Computed values

compound  space group  system  theory  result
monoclinic ordered Pb₄CdS₂.₅Te₂.₅  Cm, #8  -2% uniaxial strain along [100]  GGA-PBE  cell parameter a 31.19 angstrom; lattice parameter b 4.397 angstrom; c 9.094 angstrom; ρ 7.229 g/cm3; average distance from each atom to its closest neighbor 2.873 angstrom; shortest Cd–X distance (X in the first shell) 2.618 angstrom
Rb2NiF6  Fm-3m  -  PBE0  computed minimum vertical band gap 5.194 eV
ZrTiSi2  Pmn21  +2.4% biaxial strain in the (001) plane  GGA-PBE  maximum first-shell bond length around silicon 2.966 angstrom; strain along the (001) plane normal -1.210 %
Ni4Cd3Ge3  P2/m  -  PET-OMat-S (machine-learned potential)  formation energy from the elements -0.12 eV/atom